Computed values

According to ωB97M-V/SMD//B3LYP-D4, the first transition state for Al–O bond cleavage in Al(OH)F(H2O)-OAl(OH)2(H2O) (Al2O3 cluster model) by HF in water (3 further explicit waters, etchant at 1 mol/L, a path on which the metal first binds the new group; at this point: Al-F forms and H transfer) has an Al(central)–O(leaving) Wiberg index of 0.42, an intrinsic atomic orbital (IAO) charge on the Al center of 1.57 e, an IAO-derived partial atomic charge on the O being displaced of -0.97 e and a bond order (Wiberg) of the nascent Al–F bond of 0.12.
According to ωB97M-V/SMD//B3LYP-D4, the third transition state in the aqueous cleavage of the Al-O bond of [Al(OH)3-OSi(OH)3]⁻ (a cluster model of a silicate of Al) by H2O2 (keeping its O-O bond) (3 further explicit waters, etchant at 1 mol/L, a path on which the metal first binds the new group; at this point: Al-O breaks) has an Al(central)–O(leaving) Wiberg index of 0.15, an intrinsic atomic orbital (IAO) charge on the Al center of 1.47 e and an IAO-derived partial atomic charge on the O being displaced of -0.88 e.